Computed values

near-interfacial O_i defect in an a-HfO2/a-Al2O3 stack, 0.9 Å into the amorphous Al2O3 from interface 2, bonded to 2 O at charge +2, bonded to 2 Al + 2 Hf at charge -2
functional: TASK
remark: one site in one model; a metastable level in HSE06; the glass itself may hold the carrier; includes a wider rearrangement of the stack; the defect moves or rebonds away from this site; not converged with the cell's size; the same calculation in HSE06 missed its lab check
(0/-1) charge transition level above the VBM of amorphous HfO2: 0.95 eV
(-1/-2) charge transition level above the VBM of amorphous HfO2: 0.69 eV

an O vacancy with added H near the interface of amorphous HfO2 on amorphous SiO2, 2.7 Å into the amorphous HfO2 from interface 1
functional: HSE06 hybrid DFT
remark: one site in one model; a metastable level; the passivant doesn't stay bonded at the defect; a nearby site is lower; a lower state of another sort isn't counted; this method missed its lab check
(+3/+2) charge transition level above the VBM of amorphous HfO2: 3.91 eV